DFT-r2SCAN predicts that the Ru-decorated Σ13 [-111](431) symmetrical tilt boundary in fcc copper (1.02 solute atoms per nm²) (remark: this method missed its lab check) has an impurity segregation energy at its preferred segregation site, relative to its preferred site in bulk copper (negative if bound) of -0.12 eV.